First-principles data

## Si(111) slab with Br surface coverage of 5.2 atoms per square nanometre, built from the bare (2×2) surface with adatoms and rest atoms, removal of one surface atom as SiBr4(g), 1.53 nm² cell
RPBE//r2SCAN+rVV10 results
remark: not checked against measurements; a rebuilt layer, which a real surface needn't reach; an upper bound
removal energy (at the easiest site found, with any ligands taken from the surface): 4.26 eV